- Sc4Au3Cu [P4/mmm]: DFT (PBEsol) mean density of states in a window of roughly ±0.2 eV centred on E$_{F}$ 0.750 states/eV per atom
- Ba$_{2}$IrCuO$_{6}$ [Fm$\bar{3}$m]: PET-OMat-S (machine-learned potential) mean atomic volume 13.7 Å3/atom
- Ga$_{4}$AlSb$_{2}$As$_{3}$ [Imm2]: DFT (PBEsol) (remark: doubtful: the gap is so narrow that the bands may be inverted) directional harmonic mean hole mass ⟨1/m$_{h}$*⟩⁻¹ 0.053 m₀
- L10 VRh, under +2.25% shear between [110] and [001]: SCAN+rVV10 mean density of states in a window of roughly ±0.2 eV centred on E$_{F}$ 1.008 states/eV per atom, average band velocity magnitude at E$_{F}$ 4.559 10⁵ m/s, energy relative to the unstrained structure 2.373 meV/atom, stress in shear 2.588 GPa
- silver metavanadate (AgVO$_{3}$) [R$\bar{3}$]: SCAN enthalpy of formation -1.85 eV/atom
- CsKCu$_{2}$C$_{4}$ [P4/mmm]: SevenNet-0 (machine-learned potential) (remark: without LO-TO splitting) maximum zone-center phonon frequency (no LO-TO splitting) 1925 cm⁻¹
- BiAsSe2Te [R-3m]: PET-OMat-S+D3(BJ) (machine-learned potential) mean atomic volume 27.1 Å3/atom
- MgPtNiIn [F$\bar{4}$3m]: DFT (PBEsol) mean atomic volume 15.4 Å3/atom
- C6H18B3Cl6N3Si3 [R3c]: TM (remark: doubtful: it includes the strain energy of another functional's geometry) enthalpy of formation -0.59 eV/atom
- NaAcPb2S4 [Cccm, #66]: PET-OMat-S+D3(BJ) (machine-learned potential) v$_{t}$ (polycrystal) 2.051 km/s, θ$_{D}$^el 230.0 K
- Co5Ni3Pd2 [Amm2]: r2SCAN meta-GGA magnetization M 1.23 μ_B/atom
- ZnInSbTe [R3m]: PET-OMAD-S (machine-learned potential) elastic constant C$_{44}$ 20.20 GPa, Poisson's ratio (Hill) 0.282, polycrystalline longitudinal sound velocity 3.589 km/s, v$_{t}$ (polycrystal) 1.977 km/s, θ$_{D}$^el 207.7 K